First-principles data

Calculations on orthorhombic ZrTaSiGe3 (space group No. 25) (superlattice with a 1 + 1 repeat) with r²SCAN yield a Zr–neighbour distance averaged over the 10 closest atoms of 2.940 Å.